Pd-Au-Sn-Bi compound PdAuSnBi (P3m1, #156), (11-20) surface plane, 4.3 Å thick film by BLYP (remark: doubtful: it includes the strain energy of another functional's geometry) → surface energy per unit area 0.4 J/m²
NiAu4 (I4/m), (101) surface, 10.0 Å film by MACE-MPA-0 (machine-learned potential) → surface energy per unit area 1.1 J/m²